At the GGA-PBE level, Al₂GaInO₆ (No. 146) shows a formation energy referenced to the R32 phases of InAlO₃ and GaAlO₃ of 4.721 meV per atom.